{"formula": "SrCu2Ga2", "sg": "P4/nmm, No. 129", "xc": "MACE-MPA-0 (machine-learned potential)", "bulk modulus [GPa]": 56}
{"formula": "Cr2VWN4", "sg": "P3m1, No. 156", "xc": "PET-OMat-S (machine-learned potential)", "elastic modulus C44 [GPa]": 57.84, "ν_VRH": 0.392, "polycrystalline longitudinal sound velocity [km s⁻¹]": 6.339, "aggregate shear-wave velocity V_S [km s⁻¹]": 2.670, "elastic-constant Debye temperature T_D [K]": 411.3}
{"formula": "Pb2HfS4", "sg": "Pbam", "xc": "GLLB-SC", "remark": "doubtful", "electron effective mass [mₑ]": 0.62}
{"formula": "HfMn3Mg8", "sg": "P3m1, No. 156", "xc": "MACE-MPA-0 (machine-learned potential)", "atomic volume [A^3/atom]": 21.3}
{"formula": "C2N2S2Se", "sg": "Pnma, No. 62", "case": "at 0.5 GPa", "xc": "r2SCAN+D3(BJ)", "direction-averaged hole mass m_h (harmonic mean) [mₑ]": 2.072}
{"formula": "NpPd2Si2", "sg": "I4/mmm, No. 139", "case": "biaxially strained by +1.2% in the (110) plane", "xc": "DFT-PBEsol", "remark": "not the ground state", "unit cell dimension a [Å]": 4.006, "c-axis length [Å]": 10.37, "density ρ [g/cm^3]": 10.10, "average nearest-neighbor distance [Å]": 2.519, "shortest Si–neighbor distance in the first coordination shell [Å]": 2.323, "longest Si–X distance (X = first-shell neighbor) [Å]": 2.462}
{"formula": "molybdenum diarsenide", "sg": "C2/m, No. 12", "case": "(001) biaxial strain, ε_∥ = +3.6%, ε_⊥ = 0", "xc": "PET-OMAD-S (machine-learned potential)", "E_strained − E_unstrained [meV per atom]": 38.34, "mean in-plane stress (negative in compression) [GPa]": 9.380}
{"formula": "C10H18Br2N4O2Sn", "sg": "P-1, No. 2", "xc": "rVV10", "remark": "doubtful: the cell isn't fully relaxed", "atomic volume [A^3/atom]": 11.1}
{"formula": "InSc3N3Sb", "sg": "P3m1, No. 156", "xc": "rev-vdW-DF2", "atomic volume [A^3/atom]": 18.9}
{"formula": "Sr2Ni6Sn", "sg": "C2/m, No. 12", "case": "uniaxial strain ε = -1% along [100]", "xc": "DFT-PBEsol", "atomic volume [A^3/atom]": 16.2}
{"formula": "CrNi6Sb", "sg": "P4/mmm, No. 123", "xc": "DFT-r2SCAN", "ΔH_f [eV atom⁻¹]": -0.04}
{"formula": "Co2Cu7", "sg": "P-31m", "xc": "SevenNet-l3i5 (machine-learned potential)", "bulk modulus [GPa]": 192}
{"formula": "ordered Ga0.625Al0.375Te0.125Se0.875", "sg": "P3m1, No. 156", "case": "biaxially strained by -1.5% in the (0001) plane", "xc": "LC-ωPBE", "calculated band gap [eV]": 5.24}
{"formula": "calcium strontium orthosilicate", "sg": "Cmcm, No. 63", "xc": "rigid-ion Morse (force field)", "remark": "doubtful: it relaxed to a cell whose proportions differ from the given one's by over 8%", "lowest q = 0 optical phonon frequency ν_opt (minus sign if imaginary) [cm^-1]": 117.2}
{"formula": "ScGaAlN3", "sg": "P3m1, No. 156", "case": "under +1.8% shear between [0001] and [11-20]", "xc": "DFT-PBEsol", "remark": "without LO-TO splitting", "top zone-centre optical mode [cm^-1]": 702}
{"formula": "BaFeCoP2", "sg": "F222", "xc": "BEEF-vdW", "DOS within ~0.4 eV of E_F [states/eV per atom]": 0.568}
{"formula": "CaSb2RuO6", "sg": "R3, No. 146", "case": "uniaxial strain ε = -4.5% along [0001]", "xc": "DFT-r2SCAN", "DOS within ~0.2 eV of E_F [states/eV per atom]": 0.226, "near-E_F spin polarization [%]": -99.87, "maximum local spin moment [Bohr magnetons]": 1.406}
{"formula": "In2TeSe", "sg": "P-6m2", "xc": "rev-vdW-DF2", "ΔH_f [eV atom⁻¹]": -0.39}
{"formula": "Sb4Te3", "sg": "R-3m, No. 166", "xc": "rev-vdW-DF2", "ΔH_f [eV atom⁻¹]": -0.09}
{"formula": "AgSbS16F6", "sg": "C2/c, No. 15", "xc": "PET-OMAD-S+D3(BJ) (machine-learned potential)", "remark": "without LO-TO splitting", "top zone-centre optical mode [cm^-1]": 620}
{"formula": "ordered CuInTe1.5S0.5", "sg": "C2, No. 5", "case": "uniaxial strain ε = +2.4% along [001]", "xc": "DFT-HSE06", "calculated smallest direct gap [eV]": 1.010, "E_strained − E_unstrained [meV per atom]": 1.825, "uniaxial tensile stress (negative in compression) [GPa]": 0.940}
{"formula": "ordered Hg0.25Zn0.75S0.5Se0.5", "sg": "R3m, No. 160", "case": "biaxially strained by -1% in the (0001) plane", "xc": "Stillinger-Weber (force field)", "E_strained − E_unstrained [meV per atom]": 1.553, "mean in-plane stress (negative in compression) [GPa]": -1.094}
{"formula": "CsIF", "sg": "I4/mmm", "xc": "WC", "remark": "without LO-TO splitting", "top zone-centre optical mode [cm^-1]": 272}
{"formula": "Fe7Ga", "sg": "I4/mmm, No. 139", "xc": "rMS-RPBEl", "total magnetic moment per atom [μB/atom]": 2.08}